According to DFT-HSE06, Se on Si's site next to interstitial Cl in diamond cubic Si in Fd-3m (net spin 0 μB at charge +1 and 1 μB at charge 0) (remark: it has rearranged away from the named sites; depends on the cell's size; from an extrapolated curve; such barriers missed their lab check, and real ones can be far lower) has a height of the crossing point above the initial-state minimum in the configuration coordinate diagram, electron capture at q = +1 of 0.04 eV. At the DFT-r2SCAN level, the complex formed by oxygen-site fluorine and hydrogen in an interstitial position in corundum (Al$_{2}$O$_{3}$) (spin magnetic moments of 1 and 0 μB in charge states +3 and +2, respectively, metastable in charge state +3) (remark: the pair isn't bound at some charges; one charge would lose its carrier to a band; from an extrapolated curve; such barriers missed their lab check, and real ones can be far lower) shows a ΔE$_{b}$ for hole capture, q = +2 (classical, from potential energy curves along the configuration coordinate) of 0.58 eV and a Marcus hole-capture barrier, q = +2 of 0.59 eV. According to DFT-r2SCAN, fluorine-site oxygen in cubic CaF$_{2}$ (net spin moment: 1 μB for charge +2, 0 μB for charge +1) (remark: one charge would lose its carrier to a band; from an extrapolated curve; such barriers missed their lab check, and real ones can be far lower) has a ΔE$_{b}$ for hole capture, q = +1 (classical, from potential energy curves along the configuration coordinate) of 0.54 eV and a Marcus hole-capture barrier, q = +1 of 0.57 eV. According to DFT-HSE06, Cu on Ga's site in zinc-blende GaAs in F-43m (net spin 2 μB at charge 0 and 1 μB at charge -1) (remark: from an extrapolated curve; such barriers missed their lab check, and real ones can be far lower) has a ΔE$_{b}$ for hole capture, q = -1 (classical, from potential energy curves along the configuration coordinate) of 0.08 eV. According to HISS, P on C's site next to interstitial H in 4H-SiC in P63mc (on the quasi-cubic site of C, net spin 1 μB at charge +1 and 0 μB at charge 0, in a metastable form at charge +1) (remark: one charge is never the lowest (negative U); such barriers missed their lab check, and real ones can be far lower) has a height of the crossing point above the initial-state minimum in the configuration coordinate diagram, electron capture at q = +1 of 1.28 eV, a Marcus-theory energy barrier to electron capture, initial charge +1 of 1.83 eV, a ΔE$_{b}$ for hole capture, q = 0 (classical, from potential energy curves along the configuration coordinate) of 0.00 eV and a Marcus hole-capture barrier, q = 0 of 0.00 eV. According to HISS, zirconium-site manganese in monoclinic ZrO$_{2}$ (net spin moment: 3 μB for charge 0, 4 μB for charge -1) (remark: the host also self-traps holes; such barriers missed their lab check, and real ones can be far lower) has a ΔE$_{b}$ for hole capture, q = -1 (classical, from potential energy curves along the configuration coordinate) of 0.13 eV and a Marcus hole-capture barrier, q = -1 of 0.07 eV. According to DFT-HSE06, titanium-site iron in anatase TiO$_{2}$ (net spin moment: 3 μB for charge +1, 4 μB for charge 0) (remark: the same atoms are lower as another defect; from an extrapolated curve; such barriers missed their lab check, and real ones can be far lower) has a height of the crossing point above the initial-state minimum in the configuration coordinate diagram, electron capture at q = +1 of 0.56 eV. According to HISS, a boron self-interstitial in cubic BN (net spin moment: 0 μB for charge +3, 1 μB for charge +2) (remark: one charge is never the lowest (negative U); one vibration describes it poorly; from an extrapolated curve; such barriers missed their lab check, and real ones can be far lower) has a height of the crossing point above the initial-state minimum in the configuration coordinate diagram, electron capture at q = +3 of 0.00 eV and a Marcus-theory energy barrier to electron capture, initial charge +3 of 0.02 eV. At the DFT-HSE06 level, the complex formed by a hafnium vacancy defect and hydrogen in an interstitial position in monoclinic HfO$_{2}$ in P2$_{1}$/c (spin magnetic moments of 0 and 1 μB in charge states -1 and -2, respectively, metastable in charge state -2) (remark: one charge is never the lowest (negative U); the carrier changes its orbital on the way; one vibration describes it poorly; from an extrapolated curve; such barriers missed their lab check, and real ones can be far lower) shows a height of the crossing point above the initial-state minimum in the configuration coordinate diagram, electron capture at q = -1 of 0.05 eV and a Marcus-theory energy barrier to electron capture, initial charge -1 of 0.00 eV. According to DFT-HSE06, Br on O's site in bixbyite In2O3 in Ia-3 (net spin 0 μB at charge +3 and 1 μB at charge +2) (remark: the host also self-traps holes; such barriers missed their lab check, and real ones can be far lower) has a ΔE$_{b}$ for hole capture, q = +2 (classical, from potential energy curves along the configuration coordinate) of 0.39 eV. According to HISS, Li on Zn's site next to N on O's site in InGaZnO4 in P2/m (with its cations ordered, on the O site with 2 Ga + 2 Zn neighbours at a mean 2.03 Å, net spin 1 μB at charge +3 and 2 μB at charge +2, in a metastable form at charge +3) (remark: it has rearranged away from the named sites; one charge is never the lowest (negative U); such barriers missed their lab check, and real ones can be far lower) has a height of the crossing point above the initial-state minimum in the configuration coordinate diagram, electron capture at q = +3 of 0.57 eV and a ΔE$_{b}$ for hole capture, q = +2 (classical, from potential energy curves along the configuration coordinate) of 0.24 eV. According to DFT-HSE06, selenium on the zinc site in Se1 Zn1 (net spin moment: 1 μB for charge +1, 0 μB for charge 0) (remark: from an extrapolated curve; such barriers missed their lab check, and real ones can be far lower) has a height of the crossing point above the initial-state minimum in the configuration coordinate diagram, electron capture at q = +1 of 0.58 eV.